formula, case, theory, remark, result
a-InGaZnO₄, "O atom (bonded to 1 In, 1 Ga and 2 Zn; 2.99 Å from the defect) at an O vacancy holding two H (charge +2; as one H on metal and a hydroxyl; the missing O was bonded to 3 In and 1 Zn; nearest metals Zn at 1.7 Å, In at 2.2 Å, In at 2.3 Å, In at 2.5 Å and Zn at 3.0 Å)", DFT-r2SCAN, "not checked against measurements; a learned potential made the glass; without the cell's charged background, about 0.2 eV higher per unit of positive charge; with the core hole its sign may differ", initial-state O 1s binding-energy shift (relative to its element's mean in the defect-free film) 0.01 eV; initial-state O 1s binding-energy shift (relative to the same atom without the defect) 0.25 eV
amorphous indium-gallium oxide (1:1 In:Ga), "O atom (bonded to 4 In; 2.68 Å from the defect) at an O vacancy holding one H (charge +1; as H on metal; the missing O was bonded to 1 In and 2 Ga; nearest metals Ga at 1.8 Å, In at 2.0 Å, Ga at 2.7 Å, Ga at 3.0 Å and In at 3.2 Å)", DFT-r2SCAN, "not checked against measurements; a learned potential made the glass; without the cell's charged background, about 0.2 eV higher per unit of positive charge; with the core hole its sign may differ", initial-state O 1s binding-energy shift (relative to its element's mean in the defect-free film) -0.27 eV; initial-state O 1s binding-energy shift (relative to the same atom without the defect) -0.05 eV
"In-Ga-Zn oxide (amorphous, 4:2:3 metal atomic ratio)", "O atom (bonded to 1 In and 3 Zn; 2.56 Å from the defect) at an O vacancy holding two H (charge 0; as two H on metals; the missing O was bonded to 3 In; nearest metals In at 1.9 Å, In at 2.2 Å, In at 2.3 Å, Zn at 2.9 Å and Zn at 3.2 Å)", DFT-r2SCAN, not checked against measurements; a learned potential made the glass; with the core hole its sign may differ, initial-state O 1s binding-energy shift (relative to its element's mean in the defect-free film) 0.39 eV; initial-state O 1s binding-energy shift (relative to the same atom without the defect) -0.14 eV
"In-Ga-Zn oxide (amorphous, 1:1:2 metal atomic ratio)", "O atom (bonded to 2 In and 2 Zn; 2.30 Å from the defect) at an O vacancy (charge +2; the missing O was bonded to 1 In and 3 Zn; nearest metals Zn at 2.0 Å, Zn at 2.0 Å, Zn at 2.3 Å, In at 2.4 Å and In at 3.3 Å)", DFT-r2SCAN, "not checked against measurements; a learned potential made the glass; includes a lasting rearrangement of the glass; without the cell's charged background, about 0.2 eV higher per unit of positive charge; with the core hole its sign may differ", initial-state O 1s binding-energy shift (relative to its element's mean in the defect-free film) 0.07 eV; initial-state O 1s binding-energy shift (relative to the same atom without the defect) 0.61 eV
amorphous Ga2O3, "O atom (bonded to 3 Ga; 2.70 Å from the defect) at an O vacancy (charge 0; the missing O was bonded to 3 Ga; nearest metals Ga at 1.4 Å, Ga at 1.6 Å, Ga at 2.1 Å, Ga at 3.0 Å and Ga at 3.4 Å)", DFT-r2SCAN, not checked against measurements; a learned potential made the glass; with the core hole its sign may differ, initial-state O 1s binding-energy shift (relative to its element's mean in the defect-free film) 0.18 eV; initial-state O 1s binding-energy shift (relative to the same atom without the defect) -0.16 eV
amorphous gallium-zinc oxide (1:1 Ga:Zn), "O atom (bonded to 2 Ga and 1 Zn; 3.27 Å from the defect) at an O vacancy (charge 0; the missing O was bonded to 2 Ga and 2 Zn; nearest metals Zn at 1.7 Å, Ga at 1.8 Å, Ga at 1.8 Å, Zn at 2.6 Å and Zn at 3.1 Å)", DFT-r2SCAN, not checked against measurements; a learned potential made the glass; with the core hole its sign may differ, initial-state O 1s binding-energy shift (relative to its element's mean in the defect-free film) -0.03 eV; initial-state O 1s binding-energy shift (relative to the same atom without the defect) -0.11 eV
"In-Ga-Zn oxide (amorphous, 1:2:1 metal atomic ratio)", "O atom (bonded to 2 Ga and 2 Zn; 3.11 Å from the defect) at an O vacancy (charge +2; the missing O was bonded to 3 Ga; nearest metals Ga at 2.5 Å, Ga at 2.6 Å, Ga at 2.8 Å, Zn at 3.5 Å and Ga at 3.6 Å)", DFT-r2SCAN, "not checked against measurements; a learned potential made the glass; includes a lasting rearrangement of the glass; without the cell's charged background, about 0.2 eV higher per unit of positive charge; with the core hole its sign may differ", initial-state O 1s binding-energy shift (relative to its element's mean in the defect-free film) 0.43 eV; initial-state O 1s binding-energy shift (relative to the same atom without the defect) 0.18 eV
amorphous indium-gallium oxide (1:5 In:Ga), "O atom (bonded to 3 Ga; 3.97 Å from the defect) at interstitial H (charge +1; as a hydroxyl; nearest metals Ga at 2.5 Å, Ga at 2.5 Å, Ga at 2.7 Å, Ga at 2.8 Å and Ga at 3.1 Å)", DFT-r2SCAN, "not checked against measurements; a learned potential made the glass; without the cell's charged background, about 0.2 eV higher per unit of positive charge; with the core hole its sign may differ", initial-state O 1s binding-energy shift (relative to its element's mean in the defect-free film) 0.53 eV; initial-state O 1s binding-energy shift (relative to the same atom without the defect) 0.34 eV
amorphous In2O3, "O atom (bonded to 4 In; 3.29 Å from the defect) at interstitial H (charge -1; as a hydroxyl; nearest metals In at 2.7 Å, In at 2.8 Å, In at 2.9 Å, In at 3.0 Å and In at 3.1 Å)", DFT-r2SCAN, "not checked against measurements; a learned potential made the glass; it may ionize in a larger cell; metals trap two of the electrons, and in HSE06 such forms are almost never as stable as charge +1; without the cell's charged background, about 0.2 eV higher per unit of positive charge; with the core hole its sign may differ", initial-state O 1s binding-energy shift (relative to its element's mean in the defect-free film) 0.59 eV; initial-state O 1s binding-energy shift (relative to the same atom without the defect) -0.12 eV
"In-Ga-Zn oxide (amorphous, 10:1:1 metal atomic ratio)", "O atom (bonded to 4 In; 3.61 Å from the defect) at an O vacancy (charge 0; the missing O was bonded to 3 In; nearest metals In at 1.8 Å, In at 1.8 Å, In at 3.0 Å, In at 3.2 Å and In at 3.5 Å)", DFT-r2SCAN, not checked against measurements; a learned potential made the glass; with the core hole its sign may differ, initial-state O 1s binding-energy shift (relative to its element's mean in the defect-free film) 0.11 eV; initial-state O 1s binding-energy shift (relative to the same atom without the defect) -0.10 eV
"In-Ga-Zn oxide (amorphous, 1:3:2 metal atomic ratio)", "O atom (bonded to 1 In and 2 Ga; to 2 In and 2 Ga without the defect; 2.60 Å from the defect) at an O vacancy holding one H (charge +1; as H on metal; the missing O was bonded to 2 In, 1 Ga and 1 Zn; nearest metals In at 2.1 Å, In at 2.2 Å, Ga at 2.2 Å, Zn at 2.6 Å and Zn at 3.6 Å)", DFT-r2SCAN, "not checked against measurements; a learned potential made the glass; without the cell's charged background, about 0.2 eV higher per unit of positive charge; with the core hole its sign may differ", initial-state O 1s binding-energy shift (relative to its element's mean in the defect-free film) 0.24 eV; initial-state O 1s binding-energy shift (relative to the same atom without the defect) 0.10 eV
"In-Ga-Zn oxide (amorphous, 4:1:1 metal atomic ratio)", "O atom (neighbours Zn at 1.93 Å (which has 4 O), Zn at 1.94 Å (4 O), In at 2.08 Å (5 O), In at 2.37 Å (6 O)), sample 1, generated by quenching, no defect introduced", DFT-r2SCAN, not checked against measurements; a learned potential made the glass, initial-state O 1s binding-energy shift (relative to its element's mean in the defect-free film) 0.13 eV
amorphous In-Ga-Zn oxide (In:Ga:Zn = 5:1:6), "O atom (bonded to 2 In and 2 Zn; 2.84 Å from the defect) at interstitial H (charge -1; as H on metal; nearest metals Zn at 1.7 Å, In at 2.0 Å, In at 2.6 Å, Zn at 3.0 Å and Ga at 3.1 Å)", DFT-r2SCAN, "not checked against measurements; a learned potential made the glass; usually not the lowest form at this charge; without the cell's charged background, about 0.2 eV higher per unit of positive charge; with the core hole its sign may differ", initial-state O 1s binding-energy shift (relative to its element's mean in the defect-free film) -0.07 eV; initial-state O 1s binding-energy shift (relative to the same atom without the defect) -0.13 eV
amorphous In-Ga-Zn oxide (In:Ga:Zn = 1:4:1), "O atom (bonded to 2 Ga and 1 Zn; 2.65 Å from the defect) at an O vacancy (charge 0; the missing O was bonded to 1 In and 1 Ga; nearest metals Ga at 1.6 Å, In at 1.7 Å, Ga at 2.8 Å, Zn at 3.0 Å and Ga at 3.7 Å)", DFT-r2SCAN, not checked against measurements; a learned potential made the glass; with the core hole its sign may differ, initial-state O 1s binding-energy shift (relative to its element's mean in the defect-free film) -0.06 eV; initial-state O 1s binding-energy shift (relative to the same atom without the defect) 0.26 eV
amorphous gallium-zinc oxide (2:1 Ga:Zn), "O atom (bonded to 3 Ga; 2.58 Å from the defect) at an O vacancy holding two H (charge +2; as one H on metal and a hydroxyl; the missing O was bonded to 3 Ga; nearest metals Ga at 1.6 Å, Ga at 2.0 Å, Ga at 2.3 Å, Zn at 3.1 Å and Ga at 3.2 Å)", DFT-r2SCAN, "not checked against measurements; a learned potential made the glass; without the cell's charged background, about 0.2 eV higher per unit of positive charge; with the core hole its sign may differ", initial-state O 1s binding-energy shift (relative to its element's mean in the defect-free film) 1.20 eV; initial-state O 1s binding-energy shift (relative to the same atom without the defect) 0.78 eV
"In-Ga-Zn oxide (amorphous, 3:2:1 metal atomic ratio)", "O atom (bonded to 2 In, 1 Ga and 1 Zn; 2.64 Å from the defect) at an O vacancy holding one H (charge +1; as H on metal; the missing O was bonded to 2 In and 1 Zn; nearest metals In at 1.9 Å, Zn at 2.3 Å, In at 2.6 Å, Ga at 2.9 Å and Ga at 3.3 Å)", DFT-r2SCAN, "not checked against measurements; a learned potential made the glass; includes a lasting rearrangement of the glass; without the cell's charged background, about 0.2 eV higher per unit of positive charge; with the core hole its sign may differ", initial-state O 1s binding-energy shift (relative to its element's mean in the defect-free film) 0.00 eV; initial-state O 1s binding-energy shift (relative to the same atom without the defect) 0.38 eV
amorphous indium-zinc oxide (1:1 In:Zn), "O atom (bonded to 2 In and 1 Zn; 2.53 Å from the defect) at an O vacancy holding two H (charge 0; as two H on metals; the missing O was bonded to 3 In and 1 Zn; nearest metals Zn at 1.9 Å, In at 2.1 Å, In at 2.2 Å, In at 2.7 Å and Zn at 3.2 Å)", DFT-r2SCAN, not checked against measurements; a learned potential made the glass; with the core hole its sign may differ, initial-state O 1s binding-energy shift (relative to its element's mean in the defect-free film) -0.60 eV; initial-state O 1s binding-energy shift (relative to the same atom without the defect) -0.06 eV
"In-Ga-Zn oxide (amorphous, 2:1:2 metal atomic ratio)", "O atom (bonded to 2 In and 1 Ga; 2.79 Å from the defect) at an O vacancy (charge +2; the missing O was bonded to 1 In and 3 Zn; nearest metals Zn at 1.8 Å, Zn at 2.7 Å, In at 3.1 Å, Zn at 3.5 Å and Ga at 3.6 Å)", DFT-r2SCAN, "not checked against measurements; a learned potential made the glass; includes a lasting rearrangement of the glass; without the cell's charged background, about 0.2 eV higher per unit of positive charge; with the core hole its sign may differ", initial-state O 1s binding-energy shift (relative to its element's mean in the defect-free film) -0.04 eV; initial-state O 1s binding-energy shift (relative to the same atom without the defect) -0.16 eV
"In-Ga-Zn oxide (amorphous, 2:1:1 metal atomic ratio)", "O atom (bonded to 3 In and 1 Ga; 3.33 Å from the defect) at interstitial H (charge +1; as a hydroxyl; nearest metals Ga at 2.5 Å, In at 2.6 Å, In at 2.6 Å, Zn at 2.8 Å and In at 2.9 Å)", DFT-r2SCAN, "not checked against measurements; a learned potential made the glass; without the cell's charged background, about 0.2 eV higher per unit of positive charge; with the core hole its sign may differ", initial-state O 1s binding-energy shift (relative to its element's mean in the defect-free film) 0.20 eV; initial-state O 1s binding-energy shift (relative to the same atom without the defect) 0.51 eV
amorphous In-Ga oxide (In:Ga = 3:1), "O atom (bonded to 3 In; 3.76 Å from the defect) at an O vacancy holding one H (charge +1; as H on metal; the missing O was bonded to 4 In; nearest metals In at 2.1 Å, In at 2.2 Å, In at 2.3 Å, In at 3.0 Å and Ga at 3.3 Å)", DFT-r2SCAN, "not checked against measurements; a learned potential made the glass; without the cell's charged background, about 0.2 eV higher per unit of positive charge; with the core hole its sign may differ", initial-state O 1s binding-energy shift (relative to its element's mean in the defect-free film) 0.14 eV; initial-state O 1s binding-energy shift (relative to the same atom without the defect) 0.24 eV
"In-Ga-Zn oxide (amorphous, 2:2:1 metal atomic ratio)", "O atom (bonded to 2 Ga and 1 Zn; 3.76 Å from the defect) at interstitial H (charge +1; as a hydroxyl; nearest metals Ga at 2.3 Å, Zn at 2.5 Å, Zn at 2.9 Å, In at 3.0 Å and In at 3.1 Å)", DFT-r2SCAN, "not checked against measurements; a learned potential made the glass; without the cell's charged background, about 0.2 eV higher per unit of positive charge; with the core hole its sign may differ", initial-state O 1s binding-energy shift (relative to its element's mean in the defect-free film) -0.16 eV; initial-state O 1s binding-energy shift (relative to the same atom without the defect) -0.02 eV
amorphous indium-gallium oxide (2:1 In:Ga), "O atom (bonded to 2 In and 1 Ga; 2.30 Å from the defect) at an O vacancy holding one H (charge +1; as H on metal; the missing O was bonded to 2 In and 1 Ga; nearest metals Ga at 1.9 Å, In at 2.0 Å, In at 2.1 Å, Ga at 3.4 Å and In at 3.6 Å)", DFT-r2SCAN, "not checked against measurements; a learned potential made the glass; without the cell's charged background, about 0.2 eV higher per unit of positive charge; with the core hole its sign may differ", initial-state O 1s binding-energy shift (relative to its element's mean in the defect-free film) 0.14 eV; initial-state O 1s binding-energy shift (relative to the same atom without the defect) 0.28 eV
amorphous indium-zinc oxide (1:2 In:Zn), "O atom (bonded to 3 In and 1 Zn; 3.88 Å from the defect) at interstitial H (charge -1; as H on metal; nearest metals Zn at 1.5 Å, In at 2.2 Å, Zn at 2.5 Å, In at 2.6 Å and Zn at 2.8 Å)", DFT-r2SCAN, "not checked against measurements; a learned potential made the glass; usually not the lowest form at this charge; includes a lasting rearrangement of the glass; without the cell's charged background, about 0.2 eV higher per unit of positive charge; with the core hole its sign may differ", initial-state O 1s binding-energy shift (relative to its element's mean in the defect-free film) -0.40 eV; initial-state O 1s binding-energy shift (relative to the same atom without the defect) 0.00 eV
amorphous Ga-Zn oxide (Ga:Zn = 5:1), "O atom (bonded to 2 Ga and 2 Zn; to 1 Ga and 2 Zn without the defect; 2.40 Å from the defect) at an O vacancy (charge 0; the missing O was bonded to 3 Ga; nearest metals Ga at 1.4 Å, Ga at 1.5 Å, Ga at 2.1 Å, Ga at 3.2 Å and Ga at 3.3 Å)", DFT-r2SCAN, not checked against measurements; a learned potential made the glass; with the core hole its sign may differ, initial-state O 1s binding-energy shift (relative to its element's mean in the defect-free film) 0.30 eV; initial-state O 1s binding-energy shift (relative to the same atom without the defect) 1.09 eV